Formula, Space group, Case, Functional, Remark, Result
tetragonal Hg1 Te2 Zn1, #115, hydrogen in an interstitial position, r2SCAN+rVV10 with HSE06 band edges, further charges may be stable, transition level above valence band (+1/-1) 0.87 eV; transition level below conduction band (+1/-1) 0.10 eV
C6H4Ag2N8, Pna21, self-trapped electron, r2SCAN+rVV10, the carrier may be free, trapping energy 0.22 eV; level below conduction band 0.56 eV; distortion energy 0.34 eV